{"formula": "BiCd2O2(AsO4)", "sg": "Cmc21", "xc": "r²SCAN", "average QTAIM atomic volume of Bi [Å^3]": 20.0, "average QTAIM atomic volume of Cd [Å^3]": 14.7, "average QTAIM atomic volume of As [Å^3]": 8.0, "average QTAIM atomic volume of O [Å^3]": 14.0}
{"formula": "Al7Ba3Mg2", "sg": "R-3m, rhombohedral", "xc": "r²SCAN", "average QTAIM atomic volume of Ba [Å^3]": 27.3, "average QTAIM atomic volume of Mg [Å^3]": 8.4, "average QTAIM atomic volume of Al [Å^3]": 28.5}
{"formula": "GaInLaMg2", "sg": "I4mm, tetragonal", "xc": "r²SCAN", "average QTAIM atomic volume of La [Å^3]": 26.3, "average QTAIM atomic volume of Mg [Å^3]": 8.3, "average QTAIM atomic volume of In [Å^3]": 43.0, "average QTAIM atomic volume of Ga [Å^3]": 37.9}
{"formula": "Al2HfPd", "sg": "P4/mmm, tetragonal", "xc": "r²SCAN", "average QTAIM atomic volume of Hf [Å^3]": 17.8, "average QTAIM atomic volume of Pd [Å^3]": 22.9, "average QTAIM atomic volume of Al [Å^3]": 12.2}
{"formula": "CZr2", "sg": "P4_2/mnm, tetragonal", "xc": "r²SCAN", "average QTAIM atomic volume of Zr [Å^3]": 17.6, "average QTAIM atomic volume of C [Å^3]": 16.3}
{"formula": "As2SbZr5", "sg": "I4/mcm, tetragonal", "xc": "r²SCAN", "average QTAIM atomic volume of Zr [Å^3]": 17.3, "average QTAIM atomic volume of Sb [Å^3]": 30.8, "average QTAIM atomic volume of As [Å^3]": 23.0}
{"formula": "CuSSe", "sg": "P2/m, monoclinic", "xc": "r²SCAN", "average QTAIM atomic volume of Cu [Å^3]": 11.7, "average QTAIM atomic volume of Se [Å^3]": 22.2, "average QTAIM atomic volume of S [Å^3]": 20.3}
{"formula": "LiPt2Yb2", "sg": "Immm, orthorhombic", "xc": "r²SCAN", "average QTAIM atomic volume of Li [Å^3]": 3.3, "average QTAIM atomic volume of Yb [Å^3]": 17.2, "average QTAIM atomic volume of Pt [Å^3]": 31.4}
{"formula": "Bi5Nb4Rh5", "sg": "I-4, tetragonal", "xc": "r²SCAN", "average QTAIM atomic volume of Nb [Å^3]": 16.0, "average QTAIM atomic volume of Rh [Å^3]": 21.4, "average QTAIM atomic volume of Bi [Å^3]": 27.0}
{"formula": "C4F9O3RbS", "sg": "P2_1/c, monoclinic", "xc": "r²SCAN+rVV10", "average QTAIM atomic volume of Rb [Å^3]": 25.0, "average QTAIM atomic volume of C [Å^3]": 3.8, "average QTAIM atomic volume of O [Å^3]": 16.5, "average QTAIM atomic volume of S [Å^3]": 4.8, "average QTAIM atomic volume of F [Å^3]": 14.5}
{"formula": "P2S3Sc6", "sg": "C2/m, monoclinic", "xc": "r²SCAN", "average QTAIM atomic volume of Sc [Å^3]": 13.3, "average QTAIM atomic volume of P [Å^3]": 28.1, "average QTAIM atomic volume of S [Å^3]": 25.2}
{"formula": "PtSc3Sn3", "sg": "C2/m, monoclinic", "xc": "r²SCAN", "average QTAIM atomic volume of Sc [Å^3]": 12.7, "average QTAIM atomic volume of Pt [Å^3]": 27.5, "average QTAIM atomic volume of Sn [Å^3]": 29.9}
{"formula": "As2InRh5Y", "sg": "P4/mmm, tetragonal", "xc": "r²SCAN", "average QTAIM atomic volume of Y [Å^3]": 14.9, "average QTAIM atomic volume of Rh [Å^3]": 17.1, "average QTAIM atomic volume of In [Å^3]": 14.5, "average QTAIM atomic volume of As [Å^3]": 16.6}
{"formula": "LaBi3Ni4O12", "sg": "P1", "xc": "r²SCAN+U", "average QTAIM atomic volume of La [Å^3]": 17.4, "average QTAIM atomic volume of Bi [Å^3]": 14.5, "average QTAIM atomic volume of Ni [Å^3]": 8.7, "average QTAIM atomic volume of O [Å^3]": 11.7}
{"formula": "BaGaIn2", "sg": "Amm2, orthorhombic", "xc": "r²SCAN", "average QTAIM atomic volume of Ba [Å^3]": 28.1, "average QTAIM atomic volume of In [Å^3]": 30.0, "average QTAIM atomic volume of Ga [Å^3]": 26.6}
{"formula": "Al3PdZr2", "sg": "P6_3/mmc, hexagonal", "xc": "r²SCAN", "average QTAIM atomic volume of Zr [Å^3]": 16.7, "average QTAIM atomic volume of Pd [Å^3]": 27.0, "average QTAIM atomic volume of Al [Å^3]": 14.5}
{"formula": "AgCl4Hg", "sg": "P2_1/c, monoclinic", "xc": "r²SCAN+rVV10", "average QTAIM atomic volume of Ag [Å^3]": 17.6, "average QTAIM atomic volume of Hg [Å^3]": 21.4, "average QTAIM atomic volume of Cl [Å^3]": 28.3}
{"formula": "C6H5OF", "sg": "P2_1, monoclinic", "xc": "r²SCAN+rVV10", "average QTAIM atomic volume of C [Å^3]": 10.3, "average QTAIM atomic volume of H [Å^3]": 5.3, "average QTAIM atomic volume of O [Å^3]": 15.5, "average QTAIM atomic volume of F [Å^3]": 15.3}
{"formula": "AgBa2In3", "sg": "Cm, monoclinic", "xc": "r²SCAN", "average QTAIM atomic volume of Ba [Å^3]": 29.8, "average QTAIM atomic volume of Ag [Å^3]": 30.3, "average QTAIM atomic volume of In [Å^3]": 33.5}
{"formula": "Hf3Se8V", "sg": "R-3m, rhombohedral", "xc": "r²SCAN+rVV10", "average QTAIM atomic volume of Hf [Å^3]": 12.9, "average QTAIM atomic volume of V [Å^3]": 10.3, "average QTAIM atomic volume of Se [Å^3]": 31.0}
{"formula": "CaLa2Co", "sg": "R-3m", "xc": "r²SCAN", "average QTAIM atomic volume of Ca [Å^3]": 44.5, "average QTAIM atomic volume of La [Å^3]": 35.2, "average QTAIM atomic volume of Co [Å^3]": 23.9}
{"formula": "Al4Au4Sr3", "sg": "I-43m, cubic", "xc": "r²SCAN", "average QTAIM atomic volume of Sr [Å^3]": 20.3, "average QTAIM atomic volume of Au [Å^3]": 39.4, "average QTAIM atomic volume of Al [Å^3]": 9.8}
{"formula": "Ag2Cr2O7", "sg": "C2/m", "xc": "r²SCAN", "average QTAIM atomic volume of Ag [Å^3]": 18.2, "average QTAIM atomic volume of Cr [Å^3]": 7.3, "average QTAIM atomic volume of O [Å^3]": 15.3}
{"formula": "LaFeNiP2", "sg": "I-4m2", "xc": "r²SCAN", "average QTAIM atomic volume of La [Å^3]": 21.1, "average QTAIM atomic volume of Fe [Å^3]": 11.2, "average QTAIM atomic volume of Ni [Å^3]": 11.8, "average QTAIM atomic volume of P [Å^3]": 19.2}